Simulation summary

Calculations on the reaction Hf(NMe2)4 → C8H23HfN4* + H* (by C-H scission; Hf(NMe2)4 = tetrakis(dimethylamido)hafnium) at a full inhibitor layer of (dimethylamino)trimethylsilane (bound by SiMe3(NMe2) → SiC5H14N* + ½ H2; 1.9 per nm²), less one molecule per cell, on bare (111) face of iridium (1.59 nm² cell, gas at 10 Pa) with transition-state theory on optB88-vdW//r2SCAN+rVV10 (remark: not checked against measurements; assumes that the H is carried off; with estimated vibrations) yield a log10 of the net rate per site in s⁻¹ at 150 °C, ignoring competing reactions of 2.2, a log10 of the net rate per site in s⁻¹ at 250 °C, ignoring competing reactions of 3.9 and a log10 of the net rate per site in s⁻¹ at 350 °C, ignoring competing reactions of 4.0.
Calculations on the reaction Hf(NMe2)4 → Hf(NMe2)3* + NMe2* (Hf(NMe2)4 = tetrakis(dimethylamido)hafnium) at a full inhibitor layer of aniline (bound by aniline → C6H6N* + H*; 1.7 per nm²), less one molecule per cell, on bare amorphous HfO₂ surface (1.19 nm² cell) with optB88-vdW//r2SCAN+rVV10 (remark: not checked against measurements; from a constrained structure, not a true saddle; one patch of a glass that a learned potential made; the constraint may raise the top; the reference layer relaxed to a lower form) yield a transition-state energy relative to the separated reactants of -2.13 eV, an activation barrier from the adsorbed state of 0.86 eV and a transition-state destabilization by the inhibitor (positive if raised), inhibited minus uninhibited surface at their respective best sites of 1.21 eV.